Simulation summary

[rev-vdW-DF2] loss of N(CH3)2 from cyclopentadienyl Al(N(CH3)2)2(Cp)* to give Al(N(CH3)2)(Cp)* and N(CH3)2* on the Al termination of Ni2Al3(10-11): Al-N distance in the transition state (breaking bond) = 2.91 Å, magnitude of the transition state's imaginary frequency (rigid slab) = 174 cm-1, net Bader charge on the adsorbate in the transition state = -2.52 e, zero-point correction to the forward barrier = -0.07 eV
[rev-vdW-DF2] the reaction Al(N(CH3)2)Cl* → AlCl* + N(CH3)2* on Al/Cu-terminated θ-CuAl2(101): Al-N distance in the transition state (breaking bond) = 3.06 Å, magnitude of the transition state's imaginary frequency (rigid slab) = 14 cm-1, net Bader charge on the adsorbate in the transition state = -0.49 e, zero-point correction to the forward barrier = -0.05 eV